Calculated properties

PBEsol ΔSCF on r2SCAN+rVV10 geometries gives a C atom (bonded to 2 H and 2 C; one of 3 alike) of intact adsorbed Y(EtCp)3 on silanol-terminated SiO2 (α-cristobalite, (101) face) with 4.9 single ≡Si–OH sites per nm² (coverage 0.61 × 10¹⁴ cm⁻²) (remark: its lab check passed, but had no case like this) a C 1s core-level binding energy (CLBE, from the surface's pre-adsorption vacuum level, aligned to one measured peak) of 290.04 eV.